Calculated properties

Calculations on intermetallic NiAuPb₂ (P3̄m1) ((101̄0) plane strained biaxially by -3.6%) with vdW-DF2 yield a lowest optical phonon frequency at Γ (imaginary shown as negative) of 44.24 cm^-1. With HSE12s, we obtain for TiVGe (I4/mmm) a lowest optical phonon frequency at Γ (imaginary shown as negative) of 138.5 cm^-1. With PBEsol, we obtain for Cs₄OI₂ (I4/mmm) a lowest optical phonon frequency at Γ (imaginary shown as negative) of 25.15 cm^-1. With r²SCAN+D3(BJ), we obtain for NbF₂Cl₂ (P2/c) (P = 4.5 GPa) a lowest optical phonon frequency at Γ (imaginary shown as negative) of 68.31 cm^-1. Calculations on strontium aluminum phosphide (SrAl₂P₂) (R3̄m) (lattice parameters set to SrIn₂P₂ values) with r²SCAN yield a lowest optical phonon frequency at Γ (imaginary shown as negative) of 98.59 cm^-1. Calculations on Cd5SSe3Te (R3m) (at 2 GPa) with PBEsol yield a lowest optical phonon frequency at Γ (imaginary shown as negative) of 18.90 cm^-1. Calculations on lithium thallium chloride (LiTlCl₂) (Cmcm) ((010) plane strained biaxially by +1.5%) with PBEsol yield a lowest optical phonon frequency at Γ (imaginary shown as negative) of -33.09 cm^-1, a mean clamped-ion dielectric constant of 3.748 and a direction-averaged n(0) of 1.936. Calculations on GaAsSiS (P3m1) with SevenNet-l3i5+D3(BJ) (machine-learned potential) yield a lowest optical phonon frequency at Γ (imaginary shown as negative) of 60.85 cm^-1. With PBEsol, we obtain for SrTiPt2In (I-4m2) (on the lattice of SrTiPt2Al) a lowest optical phonon frequency at Γ (imaginary shown as negative) of 81.40 cm^-1. With r²SCAN+rVV10, we obtain for Mo₃S₄Se₂ (P3m1) a lowest optical phonon frequency at Γ (imaginary shown as negative) of 22.84 cm^-1. Calculations on zinc-blende HgTe ((110) plane strained biaxially by +1%) with r²SCAN yield a lowest optical phonon frequency at Γ (imaginary shown as negative) of 96.49 cm^-1. With PBEsol, we obtain for intermetallic Y₂Ni₂Ga (Immm) ((001) plane strained biaxially by +0.75%) a lowest optical phonon frequency at Γ (imaginary shown as negative) of 128.2 cm^-1.